DFT results

tetragonal tantalum trialuminide (space group I4/mmm) (D0₂₂-type, tensile strain along [100] with all other stress components relaxed) was studied in r2SCAN (remark: past the first instability in r2SCAN), where its minimum Ta–Al distance at maximum stress among atoms that are neighbors in the unstrained crystal equals 2.78 Å, its max. Ta-Al interatomic distance at max. stress (zero-strain neighbor list) equals 3.07 Å, its minimum Al–Al distance at maximum stress among atoms that are neighbors in the unstrained crystal equals 2.8 Å and its longest Al–Al bond length at peak stress (bonds as defined in the unstrained crystal) equals 3.05 Å.